DFT results

With r2SCAN+rVV10, we obtain for InPbSbBr$_{6}$ (P$\bar{3}$1c, #163) a ΔE$_{f}$ of -0.8 eV per atom.

With r2SCAN, we obtain for Rh$_{2}$TiMg (P4/mmm, #123) a ΔE$_{f}$ of -0.8 eV per atom.

Calculations on Pb$_{2}$Ca$_{6}$N (Fm$\bar{3}$m, #225) with r2SCAN yield a ΔE$_{f}$ of -0.8 eV per atom.

Calculations on Ag$_{2}$La$_{3}$ (I4/mmm, #139) with r2SCAN yield a ΔE$_{f}$ of -0.2 eV per atom.